Calculated properties

Mn6PtPd (space group Fm-3m) / PET-OMat-S (machine-learned potential) / lowest zone-center optical phonon frequency (negative if imaginary): -55.32 cm⁻¹
RuCo2Ni (space group Cm), +1.5% biaxial strain in the (010) plane / r²SCAN / theoretical band gap E_g: 0.00 eV
MnPtCu2 (space group P4/mmm), at 5 GPa / HISS / theoretical band gap E_g: 0.00 eV
CsLaSn2O6 (space group P4/mmm), -1.5% uniaxial strain along [001] / r²SCAN+rVV10 / theoretical band gap E_g: 1.75 eV